Computed values

At the level of a mean-field microkinetic model on optB88-vdW//rev-vdW-DF2 (worse than guessing on published processes), thermal atomic layer deposition of Ru on Ru(0001) from Ru(tmm)(CO)3 and HCHO, with the metal precursor dosed first (doses: 10 Pa for 2 s then 100 Pa for 10 s, with 5 s purges, tmm: trimethylenemethane) (remark: this model missed its lab check; the model has no sink for the precursor's carbon, so any that stays limits growth; unlimited, CVD-like growth from an endless supply of gas, with solid C favoured; the precursor alone deposits more if its residues can form a compound) shows a net areal density of Ru atoms added per cycle at 400 °C of 5.8 atoms/nm².